Computed values

Task: estimate the DD-RSH-CAM result for interstitial Al in cubic La2O3 (Ia-3) (remark: this charge state isn't settled).
Answer: distance between Al and its nearest neighbor O in the +3 charge state 1.75 Å and distance between Al and its nearest neighbor O in the +1 charge state 1.79 Å